CCH2OH on Ru(0001); RPBE//rev-vdW-DF2 (remark: the same calculation in rev-vdW-DF2 missed its lab check); ΔE_form with CH4, H2O and H2 gases as the energy reference 2.78 eV